Within r²SCAN, a neutral O vacancy in KH2PO4 (Fdd2) (site 16b at 0.03 0.39 0.12, O-rich) is found to have a formation energy of 3.8 eV.